Calculated properties

| compound | case | functional | remark | per-cell infrared absorption intensity summed over x and y in the surface plane [km/mol] |
|---|---|---|---|---|
| a-SiO$_2$ (4.1 OH/nm²) | band of the wag of CH2 bonded to C and N (mixed with the umbrella of CH3 bonded to C; twist of CH2 bonded to C and N; one mode per cell) at the reacting site after the step O-H* + (O)2Hf(NEtMe)2* → (O)3Hf(NEtMe)* + HNEtMe (earlier: Hf(NEtMe)4 binds at O-H and loses NEtMe as HNEtMe, then the grafted group loses NEtMe as HNEtMe to another O-H), slab model with a cell area of 1.5 nm² | DFT-PBEsol | not checked against measurements; one small patch, and a learned potential made the glass; the product may have lower forms; rough, from few k-points | 1.6 |